DFT results

| compound | space group | method | ΔH_f [eV/atom] |
|---|---|---|---|
| hexagonal CaFe₂In₉ | P6/mmm | r2SCAN | 0.0 |